DFT results

compound & symmetry & theory & result \\
\hline
Ti3O5(SO3) & #1 & r²SCAN+U & avg. Bader charge (Ti) 2.37 e; avg. Bader charge (S) 2.63 e; avg. Bader charge (O) -1.22 e \\
Mn2ZrSe4 & P4122 & r2SCAN & avg. Bader charge (Mn) 1.18 e; avg. Bader charge (Zr) 2.09 e; avg. Bader charge (Se) -1.11 e \\
Mg3Te4O11 & #2 & r2SCAN & avg. Bader charge (Mg) 1.77 e; avg. Bader charge (Te) 2.35 e; avg. Bader charge (O) -1.34 e \\
NH4BH4 & #28 & r²SCAN+rVV10 & avg. Bader charge (N) -1.15 e; avg. Bader charge (H) -0.08 e; avg. Bader charge (B) 1.79 e \\
CeFeH5 & Immm & r2SCAN & avg. Bader charge (Ce) 1.87 e; avg. Bader charge (Fe) 0.46 e; avg. Bader charge (H) -0.47 e \\
YSc2RhAl3Si2 & Amm2 & r2SCAN & avg. Bader charge (Y) 1.56 e; avg. Bader charge (Sc) 1.53 e; avg. Bader charge (Rh) -3.68 e; avg. Bader charge (Al) 1.35 e; avg. Bader charge (Si) -2.49 e \\
Dy5Bi3 & #62 & r²SCAN+rVV10 & avg. Bader charge (Dy) 1.09 e; avg. Bader charge (Bi) -1.82 e \\
Rb2ZrF6 & #63 & r2SCAN & avg. Bader charge (Rb) 0.91 e; avg. Bader charge (Zr) 2.88 e; avg. Bader charge (F) -0.79 e \\